PBE+D3(BJ) gives Na5PF2 in P4/mmm (at 9 GPa) a V/N of 15.4 Å3/atom.
rev-vdW-DF2 predicts that Ge5O6 in P21/c has a V/N of 14.2 Å3/atom.